Calculated properties

crystal  space group  theory  volume [A^3/atom]
PbGe8Si3  P3m1, #156  GFN1-xTB (tight binding)  25.1